Simulation summary

| compound | symmetry | case | functional | remark | result |
|---|---|---|---|---|---|
| MgZnF4 | P-421m | +3% biaxial strain in the (001) plane, other dimensions held | PBE | - | energy difference ΔE with respect to the unstrained lattice 10.43 meV/atom; average in-plane stress (tensile positive) 4.983 GPa |
| orthorhombic Hg3CdSTe3 | Pmm2 | uniaxially strained by +2.25% along [100] | r²SCAN | - | energy difference ΔE with respect to the unstrained lattice 1.842 meV/atom; uniaxial tensile stress (negative in compression) 0.764 GPa |
| monoclinic SnAl2Ga2O8 | C2/m | uniaxially strained by +1% along [001] | PET-OMAD-S (machine-learned potential) | - | energy difference ΔE with respect to the unstrained lattice 0.743 meV/atom; uniaxial tensile stress (negative in compression) 2.265 GPa |
| Ce2TeS | P4/mmm | +1% biaxial strain in the (100) plane | PET-OMat-S (machine-learned potential) | - | energy difference ΔE with respect to the unstrained lattice 1.626 meV/atom; average in-plane stress (tensile positive) 0.892 GPa |
| tetragonal NbTiSr2O6 | P4/mmm | ε_biax = +1.6% in the (100) plane, all other strains zero | CHGNet 0.3.0 (machine-learned potential) | - | energy difference ΔE with respect to the unstrained lattice 6.094 meV/atom; average in-plane stress (tensile positive) 4.570 GPa |
| rhombohedral In2NAs | R3m | ε_biax = +1.6% in the (0001) plane, all other strains zero | MACE-MPA-0 (machine-learned potential) | - | energy difference ΔE with respect to the unstrained lattice 5.227 meV/atom; average in-plane stress (tensile positive) 2.271 GPa |
| trigonal TiWCN | P-3m1 | biaxial ε∥ = -1.5%, (0001) plane | PBE | doubtful: it includes the strain energy of another functional's geometry | energy difference ΔE with respect to the unstrained lattice 18.14 meV/atom |
| Y2O3 | R-3c | -1.5% biaxial strain in the (0001) plane | PBE | - | energy difference ΔE with respect to the unstrained lattice 6.288 meV/atom; average in-plane stress (tensile positive) -4.424 GPa |
| alpha-trisilicon tetranitride | - | biaxial ε∥ = +0.75%, (0001) plane | GFN1-xTB (tight binding) | - | energy difference ΔE with respect to the unstrained lattice 1.389 meV/atom; average in-plane stress (tensile positive) 2.616 GPa |
| ferroelectric lithium metatantalate | - | biaxial ε∥ = -1%, (0001) plane | PET-MAD-S 1.6 (machine-learned potential) | - | energy difference ΔE with respect to the unstrained lattice 1.543 meV/atom; average in-plane stress (tensile positive) -2.383 GPa |
| rhombohedral OsNbLi2O6 | R3 | ε_biax = +2.4% in the (0001) plane, all other strains zero | LDA | doubtful | energy difference ΔE with respect to the unstrained lattice 9.501 meV/atom |
| karelianite (divanadium trioxide) | - | uniaxially strained by +3% along [0001], zero transverse strain | PET-OMat-S (machine-learned potential) | doubtful: it relaxed to a cell whose proportions differ from the given one's by over 8% | energy difference ΔE with respect to the unstrained lattice 7.793 meV/atom; uniaxial tensile stress (negative in compression) 7.785 GPa |
| trigonal AlGaIn4N6 | P3m1 | uniaxially strained by +2% along [11-20] | PET-OMat-S (machine-learned potential) | - | energy difference ΔE with respect to the unstrained lattice 3.104 meV/atom; uniaxial tensile stress (negative in compression) 3.376 GPa |
| α-trilithium nitride | - | uniaxially strained by -0.5% along [0001] | r²SCAN | - | energy difference ΔE with respect to the unstrained lattice 0.177 meV/atom; uniaxial tensile stress (negative in compression) -0.767 GPa |
| PtZrSe2Te2 | - | 2D form, biaxial strain ε∥ = +1.5% | PET-OMAD-S (machine-learned potential) | - | energy difference ΔE with respect to the unstrained lattice 3.481 meV/atom; average in-plane stress (tensile positive) 0.910 N/m |
| monoclinic TiZr2GeO8 | Cm | biaxial ε∥ = +3%, (100) plane | LDA | - | energy difference ΔE with respect to the unstrained lattice 15.26 meV/atom; average in-plane stress (tensile positive) 6.120 GPa |
| AsSbSeTe2 | - | sheet, +3% biaxial strain in its plane | MACE-MPA-0 (machine-learned potential) | - | energy difference ΔE with respect to the unstrained lattice 11.61 meV/atom; average in-plane stress (tensile positive) 1.980 N/m |
| monoclinic Ni2PdPtGe4 | Pm | uniaxially strained by -3.6% along [010] | PBEsol | doubtful | energy difference ΔE with respect to the unstrained lattice 5.536 meV/atom |
| GeSi2 | P3m1 | -1.6% biaxial strain in the (11-20) plane | GFN1-xTB (tight binding) | - | energy difference ΔE with respect to the unstrained lattice 5.851 meV/atom; average in-plane stress (tensile positive) -2.586 GPa |
| monoclinic Sn2CdPbS4 | C2/m | biaxial ε∥ = -2.25%, (100) plane | LDA | - | energy difference ΔE with respect to the unstrained lattice 6.391 meV/atom; average in-plane stress (tensile positive) -2.026 GPa |
| tetragonal BiInCs2Cl6 | P4/mmm | shear strain of +3% between the [110] and [001] directions | PET-OMAD-S (machine-learned potential) | - | energy difference ΔE with respect to the unstrained lattice -0.288 meV/atom; shear stress component 0.005 GPa |
| Ga2AlSb3 | Pm | +2% uniaxial strain along [001] | r²SCAN | - | energy difference ΔE with respect to the unstrained lattice 3.501 meV/atom; uniaxial tensile stress (negative in compression) 1.955 GPa |
| WMoS4 | Cm | -3.6% biaxial strain in the (100) plane | PET-OMAD-S+D3(BJ) (machine-learned potential) | - | energy difference ΔE with respect to the unstrained lattice 45.73 meV/atom; average in-plane stress (tensile positive) -13.13 GPa |
| orthorhombic PbAu2P2 | Cmcm | ε_biax = +1.5% in the (001) plane, all other strains zero | PBEsol | doubtful | energy difference ΔE with respect to the unstrained lattice 5.879 meV/atom |
| Cd2SSe | P-4m2 | +3.6% shear strain between [100] and [001] | PBEsol | - | energy difference ΔE with respect to the unstrained lattice 2.550 meV/atom; shear stress component 0.871 GPa |
| tetragonal perovskite barium metatitanate | - | biaxial ε∥ = +2.4%, (100) plane | PW91 | doubtful: it includes the strain energy of another functional's geometry | energy difference ΔE with respect to the unstrained lattice -8.878 meV/atom |
| FeCd13 | C2/m | +3% uniaxial strain along [010], other dimensions held | PBEsol | doubtful | energy difference ΔE with respect to the unstrained lattice 3.542 meV/atom |
| monoclinic Ta2ScYO8 | P2 | uniaxially strained by +2% along [010], zero transverse strain | r²SCAN | doubtful: it includes the strain energy of another functional's geometry | energy difference ΔE with respect to the unstrained lattice -0.513 meV/atom |
| TlTaS3 | Pnma | +1.5% uniaxial strain along [100] | PBEsol | - | energy difference ΔE with respect to the unstrained lattice 0.266 meV/atom; uniaxial tensile stress (negative in compression) 0.323 GPa |
| tetragonal SnSi3Ge4 | P-4m2 | uniaxially strained by +1.6% along [001] | PBE | - | energy difference ΔE with respect to the unstrained lattice 1.731 meV/atom; uniaxial tensile stress (negative in compression) 1.479 GPa |
| alpha-elemental boron | R-3m | biaxial ε∥ = -0.8%, (10-10) plane | PET-MAD-S 1.6 (machine-learned potential) | - | energy difference ΔE with respect to the unstrained lattice 1.475 meV/atom; average in-plane stress (tensile positive) -4.054 GPa |
| In6WO12 | R-3 | +2% uniaxial strain along [11-20] | r²SCAN | - | energy difference ΔE with respect to the unstrained lattice 2.270 meV/atom; uniaxial tensile stress (negative in compression) 3.077 GPa |